First-principles data

* CaTlI3 [#11], two-dimensional crystal, 1-layer: HISS+SOC conduction band minimum below the vacuum level 2.71 eV
* Ni2In2Bi [#156], Ag atom occupying a Bi lattice site, site fraction 1/6: GGA-PBEsol electronic density of states near the Fermi level (within about 0.4 eV) 0.455 states/eV per atom
* CoNiSi(001) [#62], 7.0 Å thick film: MACE-MPA-0 (machine-learned potential) specific surface energy 2.28 J/m^2
* MnFe4Co [#156], neutral Mn antisite on the Co site, pure-element reservoirs, 54-atom supercell: PET-OMat-S (machine-learned potential) E_f -0.18 eV
* BaAgNiF6 [#5]: GGA-PBEsol highest spin magnetic moment among all atomic sites 1.087 μB
* Ga4NP2Sb [#25], Te atom occupying a Sb lattice site, site fraction 1/4: GGA-PBEsol electronic density of states near the Fermi level (within about 0.4 eV) 0.149 states/eV per atom
* Co4PtNi4 [I4/mmm], (110) surface, 5.3 Å film: GGA-PBEsol electronic density of states near the Fermi level (within about 0.2 eV) 1.469 states/eV per atom, DOS spin polarization near EF -75.63 %, highest spin magnetic moment among all atomic sites 1.963 μB
* Mg4ZrAg5 [P4/mmm]: GGA-PBEsol mean atomic volume 18.0 Å3/atom